DFT results

Task: estimate the HSE06 result for Ba2Na2Te2Se (C2/m).
Answer: mean distance from the Na site to its 4 nearest neighbours 3.036 Å

Task: estimate the HSE03 result for HfZr$_2$S$_3$Se$_3$ (Cm, no. 8) (+1.6% (001) biaxial strain, out-of-plane dimension fixed).
Answer: calculated band gap 1.34 eV

Task: estimate the HSE06 result for SrPb$_3$Po$_4$ (Pm-3m, no. 221).
Answer: volume 37.5 Å³/atom

Task: estimate the MACE-MPA-0+D3(BJ) (machine-learned potential) result for NaIrS2 (P-3m1).
Answer: formation energy -0.79 eV/atom